Calculated properties

When CaPb2Te3 (C2/c) is calculated with r²SCAN, the energy relative to the Immm order is 0.008 meV/atom.
When Ba2SrCaP2O (Cmcm) is calculated with B1WC (remark: doubtful: it includes the strain energy of another functional's geometry), the energy relative to the Immm order is -8.544 meV/atom.
We ran r²SCAN on barium strontium oxide (Ba₂SrO₃) (C2/m) (C2/m site ordering) and found that its energy relative to the Immm order is -0.681 meV/atom.
When Sn2GeSe3 (C2/m) (C2/m order) is calculated with WC (remark: doubtful: it includes the strain energy of another functional's geometry), the energy relative to the Immm order is -2.018 meV/atom.
We ran SOGGA on the Fe-Al-Ga compound Fe₉Al₂Ga (C2/m) (C2/m site ordering) (remark: doubtful: it includes the strain energy of another functional's geometry) and found that its energy relative to the Immm order is 0.078 meV/atom.
We ran r2SCAN0 on Hf2SnGeO8 (Pmmm) (remark: doubtful: it includes the strain energy of another functional's geometry) and found that its energy relative to the Immm order is 10.49 meV/atom.
When hafnium vanadium carbide (HfV₂C₂) (Imm2) is calculated with RPA@r2SCAN, the energy relative to the Immm order is 154.9 meV/atom.
We ran LDA on VW3O8 (Pmmm) (remark: doubtful: it includes the strain energy of another functional's geometry) and found that its energy relative to the Immm order is 23.71 meV/atom.
We ran HSE06 on CaMg₂CdTe₃Se (Cmcm) and found that its energy relative to the Immm order is 1.182 meV/atom.
When sodium indium bromide (NaIn₂Br₃) (Immm) (Imm2 site ordering) is calculated with HSE06, the energy relative to the Immm order is 0.001 meV/atom.
We ran HSE06 on Lu₂SSe₂ (C2) and found that its energy relative to the Immm order is -4.364 meV/atom.
When barium strontium oxide (BaSr₂O₃) (Immm) (Imm2 site ordering) is calculated with r2SCAN+D4, the energy relative to the Immm order is 0.000 meV/atom.
When Sc₃As₂Se (C2/c) is calculated with LDA (remark: doubtful: it includes the strain energy of another functional's geometry), the energy relative to the Immm order is -0.258 meV/atom.
We ran HSE06 on Na2GaI3 (C2/c) and found that its energy relative to the Immm order is -0.399 meV/atom.
We ran Hartree-Fock on calcium cadmium oxide (Ca₂CdO₃) (C2/c) (remark: doubtful: it includes the strain energy of another functional's geometry) and found that its energy relative to the Immm order is 0.151 meV/atom.
We ran LDA on Li2RuO3 (C2/m) (C2 order with 50% unlike pairs) (remark: doubtful: it includes the strain energy of another functional's geometry) and found that its energy relative to the Immm order is -27.89 meV/atom.